Q: What does r2SCAN give for an In atom (neighbours O at 2.07, 2.10, 2.11, 2.16, 2.20 and 2.48 Å; nearest metal Ga at 3.00 Å; 4.68 Å from the defect) at interstitial H (charge 0; as H on metal; nearest metals Zn at 1.8 Å, In at 2.4 Å, Zn at 2.5 Å, In at 2.9 Å and Ga at 3.2 Å) in low-density a-InGaZnO$_{4}$ model with ρ = 5.53 g·cm⁻³ (remark: a learned potential made the glass; this method's Ga and In couplings were 30 to 70% too small in two measured radicals; the isotropic part lacks core polarization; this form is never the stable one in HSE06)?
A: The isotropic ¹¹⁵In hyperfine coupling is 12.8 MHz, the principal ¹¹⁵In hyperfine value (smallest in size) is 7.1 MHz, the principal ¹¹⁵In hyperfine value (middle in size) is 7.8 MHz and the principal ¹¹⁵In hyperfine value (largest in size) is 23.4 MHz.